r2SCAN+rVV10 predicts that MgCu₂(100) [Fd-3m] deposited on manganese(II) fluoride (100) [P4₂/mnm] has a shortest distance across of 1.87 Å and an interface dipole of -1.38 eV.

r2SCAN+rVV10 predicts that titanium monosilicide (001) [Pnma] deposited on CaMg₂As₂(0001) [P-3m1] (remark: this method failed a lab check: work of separation) has a work of separation of 1.29 J/m².

r2SCAN with hybrid band edges predicts that amorphous Al0.8Ge0.2O1.6 on GaN (remark: a learned potential made the glass) has a hole barrier of 1.279 eV.

r2SCAN+rVV10 predicts that Im-3m Nb(110) on Pm-3m KMnF3(110) has a shortest distance across of 2.18 Å and an interface dipole of 1.51 eV.